| compound | space group | case | theory | remark | result |
|---|---|---|---|---|---|
| (010) V₃B₄ surface | Immm | film 6.0 angstroms in thickness | LDA | - | electron work function 4.87 eV |
| Sc3Au3Zn2Sn | Amm2 | - | r2SCAN | doubtful: the cell and its end members may not have kept one structure | enthalpy of mixing ΔH_mix from the P-62m end members ScAuSn and ScAuZn -37.31 meV/atom |
| K₂NbSnO₆ | Fm-3m | bismuth atom occupying a niobium lattice site, substitution level 1/4 | HSE06 | - | DOS within ~0.4 eV of E_F 0.417 states/eV per atom |
| (100) MgAgZn₂ surface | I-4m2 | film 6.1 angstroms in thickness | r2SCAN | doubtful: the cell's symmetry or starting geometry may have kept it from a lower structure | E_surf 0.96 J/m² |
| Mg₂PdO₄ | Imma | beryllium atom occupying a magnesium lattice site (6-fold site), substitution level 1/16 | HSE06 | - | calculated largest gap near E_F 2.498 eV; calculated energy gap between occupied and unoccupied states 2.498 eV |
| Sr2Ni3 | P-3m1 | (10-10) surface, 3.5 Å film | r2SCAN+rVV10 | - | total magnetic moment per atom 0.35 μ_B/atom |
| K₂Na₂Ag₂SbBi | Pm | - | PBEsol | - | directional harmonic mean hole mass ⟨1/m_h*⟩⁻¹ 0.579 m0; G_Hill 9.15 GPa; E_Hill 24.01 GPa; highest phonon frequency at q = 0 for the cell used in the calculation 191.4 cm-1; enthalpy of mixing ΔH_mix from the Amm2 end members Na₄Ag₂SbBi and K₄Ag₂SbBi 24.72 meV/atom; polycrystalline Poisson's ratio ν (Hill average) 0.312 |
| AgBC₄N₄ | P-43m | platinum atom occupying a boron lattice site, substitution level 1/4 | r2SCAN | - | energy of substitution 2.63 eV |
| UBi2 | P4/nmm | (100) surface, 8.8 Å film | LDA | not the ground state; doubtful: it includes the strain energy of another functional's geometry | E_surf 1.03 J/m² |
| Ir5Al | Cmmm | Fe substituting for Ir (site 1 of 3), 1 in 30 | r2SCAN | - | energy of substitution 0.11 eV |
| AgCu2GaS4 | Pmn21 | neutral Cu vacancy, 32-atom cell | r2SCAN | - | average nearest-neighbor outward relaxation at the defect site -0.008 angstrom; maximum host-atom displacement 0.082 angstrom |
| InGa₅N₃As₃ | P3m1 | - | HSE06 | - | calculated energy gap between occupied and unoccupied states 0.000 eV |
| Sc₆Zn₆SnSi₂ | C2/m | - | PBEsol | - | DOS within ~0.4 eV of E_F 0.676 states/eV per atom; enthalpy of mixing ΔH_mix from the Cmmm end members Sc₂Zn₂Sn and Sc₂Zn₂Si 10.76 meV/atom |
| (100) CaCu₂As₂ surface | P4/nmm | film 4.1 angstroms in thickness | WC | - | electron work function 4.06 eV |
| Y₃RuIn₃Ge₂ | P-62m | - | PET-OMAD-S (machine-learned potential) | - | E_form -0.67 eV/atom |
| (11-20) CaHgI₂ surface | R-3m | film 11.0 angstroms in thickness | HSE06 | - | mean nearest-neighbour (NN) spacing 3.196 angstrom; vertical distance between the film's topmost and bottommost nuclei 9.339 angstrom; shortest interatomic distance d_min 2.973 angstrom |